First-principles data

| Compound | Space group | System | Theory | κL,c(300 K) from DFT (r2SCAN) + phonon BTE [W/mK] |
|---|---|---|---|---|
| BeZnTe2 | I-42d | temperature: 300 | r2SCAN+rVV10 | 15.88 |
| TiHf2O6 | Pbcn | temperature: 300 | r2SCAN | 4.46 |
| AlIn3P4 | I-42m | temperature: 300 | r2SCAN | 33.77 |
| Zn2CdMgO4 | Pmn21 | temperature: 300 | r2SCAN | 13.01 |